{"formula": "bare Cu(111)", "case": "reaction Ru(EtCp)2 → C14H17Ru* + H* (by C-H scission; Ru(EtCp)2 = bis(ethylcyclopentadienyl)ruthenium) at a full inhibitor layer of HCOOH (bound by HCOOH → CHO2* + ½ H2; 6.7 per nm²), less one molecule per cell,, 1.48 nm² cell", "xc": "r²SCAN+rVV10", "remark": "an unconfirmed saddle", "C–H distance of the forming or breaking bond in the activated complex [Å]": 1.88, "H–Cu distance of the forming or breaking bond in the activated complex [Å]": 1.53, "C–Cu distance of the forming or breaking bond in the activated complex [Å]": 2.10}
{"formula": "3C-SiC", "sg": "F-43m", "case": "silver interstitial", "xc": "HSE06 hybrid DFT", "remark": "a lower state may be missing; a further charge may be stable; this method missed its lab check", "lowest stable charge state [e]": 0.00}
{"formula": "Rh", "sg": "Fm-3m", "case": "freestanding 0.27-nm-thick (110)-oriented thin film, 2 atomic layers", "xc": "RPBE on rescaled r²SCAN geometries", "remark": "this method missed its lab check on elements' work functions", "work function Φ [eV]": 4.95}
{"formula": "wurtzite GaN", "sg": "P63mc", "case": "F migration by the interstitial mechanism, path: the lowest for long-range travel along one line, charge -1", "xc": "HSE06 hybrid DFT", "remark": "a rival form or path lies close; not checked against measurements", "lowest eigenvalue of the saddle-point elastic dipole tensor relative to the orientation-averaged ground state (positive for lattice expansion) [eV]": -9.7, "middle eigenvalue of ΔP = P_saddle − ⟨P_ground state⟩, with ⟨ ⟩ the average over orientations (positive for lattice expansion) [eV]": 9.2, "maximum eigenvalue of the elastic dipole difference P_saddle − ⟨P_gs⟩, with ⟨ ⟩ the average over orientations (positive = expansive) [eV]": 9.2}
{"formula": "CH2NH(ads) on Ni(111)", "xc": "rev-vdW-DF2", "nearest surface Ni distance from adsorbate C [Å]": 2.06, "nearest surface Ni distance from adsorbate H [Å]": 1.78, "nearest surface Ni distance from adsorbate N [Å]": 1.91, "longest C-H bond length in the adsorbate [Å]": 1.15, "C–N bond distance in the adsorbate [Å]": 1.39, "N–H bond distance in the adsorbate [Å]": 1.02}
{"formula": "Ca2Pd3Ge", "sg": "R-3m", "xc": "RPBE + Boltzmann transport", "remark": "the same calculation in r2SCAN missed its lab check", "electrical resistivity due to phonon scattering at 373 K, current along a [micro-ohm cm]": 25.0, "electrical resistivity due to phonon scattering at 373 K, current along c [micro-ohm cm]": 12.3, "direction-averaged phonon-limited resistivity at 373 K [micro-ohm cm]": 18.6}
{"formula": "TiI4* + AlCl3* -> AlCl3I* + TiI3* on γ-TiAl(110) with Al termination", "xc": "rev-vdW-DF2", "remark": "this method missed its lab check; an adsorbed state has a lower form, perhaps behind a barrier; DFT didn't follow the whole path", "activation barrier with respect to the separately adsorbed reactants [eV]": 0.09}
{"formula": "Ru(0001) with its terrace covered by 8.9 O per nm²", "case": "etch step *RuO + *O → RuO2(g) (the Ru is an adatom, and takes O from the terrace), 1.01 nm² cell", "xc": "transition-state theory on rev-vdW-DF2//r²SCAN+rVV10", "remark": "not checked against measurements; the products lie above the transition state", "log10 of the rate coefficient for barrier crossing in s⁻¹ at 25 °C": 5.5, "log10 of the rate coefficient for barrier crossing in s⁻¹ at 250 °C": 8.9, "log10 of the rate coefficient for barrier crossing in s⁻¹ at 600 °C": 10.8}
{"formula": "two-atom system of uncharged Ti and Sb in free space", "case": "lowest electronic state found, relative to the separate atoms", "xc": "scalar-relativistic LDA", "remark": "not checked against measurements", "pair potential V(r) at r = 2 Å [eV]": -1.524, "pair potential V(r) at r = 2.2 Å [eV]": -3.152, "pair potential V(r) at r = 2.4 Å [eV]": -3.466}
{"formula": "InGaZnO4 in the amorphous state", "case": "O atom (bonded to 1 In, 1 Ga and 1 Zn; 3.53 Å from the defect) at an O vacancy (charge 0; the missing O was bonded to 1 In, 2 Ga and 1 Zn; nearest metals In at 1.6 Å, Zn at 2.0 Å, Ga at 2.3 Å, Ga at 2.5 Å and Ga at 2.8 Å)", "xc": "r2SCAN meta-GGA", "remark": "such values missed their lab check; a learned potential made the glass", "¹⁷O quadrupolar coupling constant C_Q [MHz]": 5.61, "asymmetry parameter of the nuclear quadrupole interaction": 0.46}
{"formula": "a-SiO2 slab with 4.1 surface OH per nm²", "case": "methylsilane adsorbed, 1.45 nm² cell, gas at 10 Pa", "xc": "transition-state theory on HSE06-D3(BJ)//r²SCAN+rVV10", "remark": "not checked against measurements; one patch of a glass that a learned potential made; the slab has a lower form", "base-10 logarithm of the equilibrium fractional coverage of the intact adsorbate at 250 °C, without reactions": -5.8}
{"formula": "β-Si3N4", "sg": "P63/m", "case": "C on Si's site next to P on Si's site, charge -1, atom: P with 4 N at 1.54 to 1.69 Å, part of the defect", "xc": "r2SCAN meta-GGA", "ground-state Bader charge of P [e]": 3.47}